When C20H16N2 (P21) is calculated with r2SCAN+rVV10, the formation energy per atom is 0.03 eV atom⁻¹.

When CaMg3Si4O12 (C2) is calculated with DFT-r2SCAN, the hole effective mass along a direction 13° from [10−1] is 2.0 m0, the hole effective mass along a direction 21° from [101] is 10 m0 and the hole effective mass along the b axis is 37 m0.

We ran DFT-r2SCAN on Au4Pd4Sc (I4/mmm) and found that its nearest-neighbour Sc–Pd distance is 2.80 Å and its nearest-neighbour Pd–Au distance is 2.81 Å.

When Nb3CrS6 (P6_322) is calculated with DFT-r2SCAN, the abs(CQ) for S is 6.11 MHz and the position of the highest-frequency peak in the sulfur NQR spectrum is 3.08 MHz.

When RaAs (P-62m) is calculated with r2SCAN+rVV10, the formation energy per atom is -1.14 eV atom⁻¹.

We ran DFT-HSE06 on Mn2Rb3I2Br5 (I4/mmm) and found that its calculated smallest direct gap is 4.29 eV and its calculated Eg^SOC is 3.99 eV.

We ran DFT-r2SCAN on Sc7Sn (Fm-3m) and found that its plasma frequency is 1.85 eV, its vF,rms is 2.20 ×10⁵ m/s and its product of electrical resistivity ρ and carrier mean free path λ is 33.2 ×10⁻¹⁶ Ω m².

We ran r2SCAN+U on MnFeCrO4 (P4122) and found that its calculated smallest direct gap is 1.84 eV.

When Mo12Ge3Si (Pmmm) is calculated with DFT-r2SCAN, the Mo 4d contribution to N(EF) in states per eV per Mo atom is 0.56, the Ge 4s contribution to N(EF) in states per eV per Ge atom is 0.009, the Ge 4p contribution to N(EF) in states per eV per Ge atom is 0.11 and the Si 3p contribution to N(EF) in states per eV per Si atom is 0.11.

When Al4Au2Y3 (C2/m) is calculated with DFT-r2SCAN (remark: metallic, and in good metals electrons carry most of the heat), the B/G is 1.55, the vl is 4.96 km s⁻¹, the transverse acoustic velocity is 2.92 km s⁻¹, the mean sound speed is 3.23 km s⁻¹, the Debye temperature (ΘD) is 348 K and the minimum lattice thermal conductivity is 0.78 W/m-K.

When Ni6La12Si (Im-3) is calculated with DFT-r2SCAN, the interband ε2 at 0.5 eV is 83, the interband ε2 at 0.75 eV is 58, the interband ε2 at 1 eV is 47, the interband ε2 at 1.25 eV is 36, the interband ε2 at 1.5 eV is 26 and the interband ε2 at 2 eV is 17.

When Fe3LaCa2O8 (Pmc2_1) is calculated with r2SCAN+U, the average atomic basin volume of calcium from Bader analysis is 11.7 Å^3, the average atomic basin volume of lanthanum from Bader analysis is 17.4 Å^3, the average atomic basin volume of iron from Bader analysis is 8.2 Å^3 and the average atomic basin volume of oxygen from Bader analysis is 13.4 Å^3.